{"compound": "aqueous [TaOCl(OH)4]²⁻", "system": "distorted octahedral, singlet", "method": "ωB97M-V/SMD//B3LYP-D4 with no outer waters", "Wiberg bond order from Ta to Cl": 0.26, "Wiberg bond order from Ta to oxo": 1.64, "Wiberg bond order from Ta to hydroxide": 0.68}